Computed values

crystal	symmetry	theory	ΔE_mix vs. C2/m CdSnBr4 and C2/m CdSnI4 [meV per atom]	mh* (harmonic average over directions) [m₀]
CdSnI3Br	Cm	rev-vdW-DF2	6.386	0.937